First-principles data

With HSE06, we obtain for Li$_2$MnSiSe$_4$ in I$\bar{4}$2m (under biaxial strain of +2.25% in the (001) plane) a strain perpendicular to the (001) plane of -2.744 %.
With PBEsol, we obtain for Ru3Co3Ni in I4mm (-3% biaxial strain in the (001) plane) a strain perpendicular to the (001) plane of 3.256 %.
With r²SCAN, we obtain for LaAuGa$_6$ in P4/mmm (under biaxial strain of +1.5% in the (001) plane) a strain perpendicular to the (001) plane of -1.179 %.
Calculations on LaRu$_2$GeSi in I4mm (under biaxial strain of +2.25% in the (001) plane) with r²SCAN yield a strain perpendicular to the (001) plane of -1.799 %.
Calculations on Y$_2$RePt$_3$Si$_4$ in P$\bar{4}$m2 (under biaxial strain of +3% in the (001) plane) with r²SCAN yield a strain perpendicular to the (001) plane of -2.831 %.
Calculations on LaAgIn$_5$ in P4/mmm (under biaxial strain of -2.25% in the (001) plane) with r²SCAN yield a strain perpendicular to the (001) plane of 2.562 %.
Calculations on Ti$_3$RuCoCu in I4/mmm (under biaxial strain of -1.5% in the (001) plane) with r²SCAN yield a strain perpendicular to the (001) plane of 1.770 %.
Calculations on YbScRh$_2$Te$_2$ in P$\bar{4}$m2 (under biaxial strain of -1% in the (001) plane) with r²SCAN yield a strain perpendicular to the (001) plane of 0.863 %.
Calculations on Zr$_5$Te$_4$ in I4/m (under biaxial strain of -1.6% in the (001) plane) with r²SCAN yield a strain perpendicular to the (001) plane of 1.220 %.
Calculations on Sc$_3$TiPd$_4$ in I4/mmm (under biaxial strain of +1% in the (001) plane) with r²SCAN yield a strain perpendicular to the (001) plane of -1.204 %.
With r²SCAN, we obtain for Sc$_3$IrZn$_2$ in I4/mmm (under biaxial strain of -1% in the (001) plane) a strain perpendicular to the (001) plane of 1.060 %.
Calculations on Ta$_3$NbMo$_2$ in I4/mmm (under biaxial strain of +1% in the (001) plane) with r²SCAN yield a strain perpendicular to the (001) plane of -1.012 %.
Calculations on MnCuCo4Sn2 in P4/mmm (+0.75% biaxial strain in the (001) plane) with PBEsol yield a strain perpendicular to the (001) plane of -1.323 %.
With r²SCAN, we obtain for TiNbCu$_4$Al$_2$ in P4/mmm (under biaxial strain of +2% in the (001) plane) a strain perpendicular to the (001) plane of -2.713 %.
Calculations on CaCoNiGe2 in I-4m2 (-2% biaxial strain in the (001) plane) with PBEsol yield a strain perpendicular to the (001) plane of 2.154 %.
Calculations on Sr$_2$CaRuO$_6$ in I4/m (under biaxial strain of -2.4% in the (001) plane) with r²SCAN yield a strain perpendicular to the (001) plane of 1.720 %.
Calculations on WMn2Ge in P4/mmm (+0.75% biaxial strain in the (001) plane) with r²SCAN yield a strain perpendicular to the (001) plane of -0.545 %.
Calculations on YAu$_2$GaAl in P4/nmm (under biaxial strain of -0.8% in the (001) plane) with r²SCAN yield a strain perpendicular to the (001) plane of 0.962 %.
With r²SCAN, we obtain for Zr$_8$Rh$_2$FeNi in P42$_1$2 (under biaxial strain of -1.5% in the (001) plane) a strain perpendicular to the (001) plane of 1.488 %.
Calculations on Sr2PtCoSi2 in P-4m2 (-1.6% biaxial strain in the (001) plane) with r²SCAN yield a strain perpendicular to the (001) plane of 2.133 %.
With PBEsol, we obtain for MoFe$_2$Pt$_3$ in P4/mmm (under biaxial strain of -0.8% in the (001) plane) a strain perpendicular to the (001) plane of 0.789 %.
With r2SCAN+D3(BJ), we obtain for Sn$_4$Ta$_4$TeSe$_3$ in I4mm (under biaxial strain of +1% in the (001) plane) a strain perpendicular to the (001) plane of -0.425 %.
With PBEsol, we obtain for chalcopyrite MgSiN2 in I-42d (+1.2% biaxial strain in the (001) plane) a strain perpendicular to the (001) plane of -1.962 %.
With r²SCAN, we obtain for Y$_3$ZnGa$_2$ in I4/mmm (under biaxial strain of +3% in the (001) plane) a strain perpendicular to the (001) plane of -2.839 %.
With HSE06, we obtain for K$_2$BaIrO$_4$ in I$\bar{4}$m2 (under biaxial strain of -1% in the (001) plane) a strain perpendicular to the (001) plane of 0.616 %.
With r²SCAN, we obtain for Y$_5$NiSe$_4$ in I4/m (under biaxial strain of +1.6% in the (001) plane) a strain perpendicular to the (001) plane of -0.520 %.
Calculations on LiSr2AuO4 in P4/mmm (-1% biaxial strain in the (001) plane) with HSE06 yield a strain perpendicular to the (001) plane of 0.382 %.
With PBEsol, we obtain for FeCo$_2$Ni in I$\bar{4}$m2 (under biaxial strain of -0.8% in the (001) plane) a strain perpendicular to the (001) plane of 0.970 %.
Calculations on CrRh$_4$ in I4/m (under biaxial strain of -1% in the (001) plane) with r²SCAN yield a strain perpendicular to the (001) plane of 0.938 %.
With r²SCAN, we obtain for Zr5Cu3 in P4/mmm (+1% biaxial strain in the (001) plane) a strain perpendicular to the (001) plane of -1.216 %.
With r²SCAN, we obtain for MgPdAu$_6$ in I4/mmm (under biaxial strain of -1.6% in the (001) plane) a strain perpendicular to the (001) plane of 2.643 %.
With HSE06, we obtain for CsK2RhO2 in I4/mmm (+3% biaxial strain in the (001) plane) a strain perpendicular to the (001) plane of -2.060 %.